First-principles data

We ran harmonic transition-state theory on r²SCAN+rVV10//rev-vdW-DF2 on the dissociation AlH(Me-amd)* → AlH* + Me-amd* on the Ir(111) surface (Me-amd: N,N'-dimethylacetamidinate) (remark: the same calculation in rev-vdW-DF2 missed its lab check on barriers; a bond is so stretched that an adsorbate may be little more than its pieces) and found that its log10 of the forward rate constant in s⁻¹ at 200 °C is 2.5, its log10 of the forward rate constant in s⁻¹ at 300 °C is 3.8 and its log10 of the forward rate constant in s⁻¹ at 400 °C is 4.7.

We ran harmonic transition-state theory on RPBE//rev-vdW-DF2 on the reaction Zn(C2H5)2F* + RuF4* → Ru(C2H5)F4* + Zn(C2H5)F* on Ru(0001) (remark: only an estimate, as no saddle converged) and found that its common logarithm of the rate constant of the forward reaction in s⁻¹ per site, at 200 °C and unit coverages is 8.8, its common logarithm of the rate constant of the forward reaction in s⁻¹ per site, at 300 °C and unit coverages is 9.5, its common logarithm of the rate constant of the forward reaction in s⁻¹ per site, at 400 °C and unit coverages is 10.0 and its log10 of the reverse reaction rate per site in s⁻¹ at unit coverages and 300 °C is 1.2.